First-principles data

DFT-PBEsol predicts that Si3Ge (P-4m2, tetragonal) has a unit-cell parameter a of 3.887 angstrom and a cell parameter along the c axis of 5.496 angstrom.

DFT (LDA) gives a Li_Cu center in khatyrkite (CuAl2) (1-in-8 replacement) a unit-cell parameter a of 5.966 angstrom, a cell parameter along the c axis of 4.787 angstrom, a mean distance between the dopant and its 10 nearest neighbours of 2.528 angstrom and a change in cell volume per atom of 0.530 %.

DFT-PBE gives an In_Si center (10-fold site) in CuPdSi2Ge2 (R3m, rhombohedral) (1-in-8 replacement) a unit-cell parameter a of 4.241 angstrom, a cell parameter along the c axis of 20.02 angstrom, a mean distance between the dopant and its 10 nearest neighbours of 2.849 angstrom and a change in cell volume per atom of 2.258 %.

DFT-r2SCAN gives YSc4GaN6 (Cmmm) a unit-cell parameter a of 4.562 angstrom, a b lattice parameter of 13.54 angstrom, a cell parameter along the c axis of 4.558 angstrom, a density of 4.985 g/cc, a mean NN distance of 2.225 angstrom and a mean Y–neighbor distance (6 nearest neighbors) of 2.298 angstrom.